Computed values

Al(CH3CH(CH2)CH3)(dmap) adsorbed on Al-terminated NiAl(100), dmap: 1-dimethylamino-2-propoxide / rev-vdW-DF2 / nearest-neighbour distance from adsorbate Al to surface Al 2.66 angstrom / shortest O-Al distance (adsorbate O, surface Al) 1.87 angstrom / shortest N-Al distance (adsorbate N, surface Al) 2.21 angstrom / r(Al–C) within the adsorbate 2.00 angstrom / maximum C-C bond length within the adsorbate 1.54 angstrom / r(Al–O) within the adsorbate 1.93 angstrom
Al(C2H5)2Br adsorbed on Al-terminated D023-ZrAl3(110) / rev-vdW-DF2 (remark: some starts fell apart, so it may be short-lived) / nearest-neighbour distance from adsorbate Al to surface Al 2.75 angstrom / shortest Al-Zr distance (adsorbate Al, surface Zr) 2.85 angstrom / shortest Br-Al distance (adsorbate Br, surface Al) 2.52 angstrom / shortest C-Al distance (adsorbate C, surface Al) 2.11 angstrom / r(Al–Br) within the adsorbate 2.65 angstrom / longest Al-C bond length in the adsorbate 2.48 angstrom
Al(CH3)2F* on Al-terminated Ni2Al3(10-11) / rev-vdW-DF2 / nearest-neighbour distance from adsorbate Al to surface Al 2.66 angstrom / shortest F-Al distance (adsorbate F, surface Al) 1.82 angstrom / longest Al-C bond length in the adsorbate 1.98 angstrom / r(Al–F) within the adsorbate 1.90 angstrom